[r²SCANh] copper tantalum oxide (CuTa3O8) (C2/c): calculated bandgap = 1.75 eV
[DFT-r2SCAN] Mg4B2O3 (P-3m1): density = 3.26 g cm⁻³, energy relative to the most stable decomposition products = 48 meV per atom, atomisation energy per atom = 5.08 eV/atom, density of states at the Fermi energy = 0.06 per eV per atom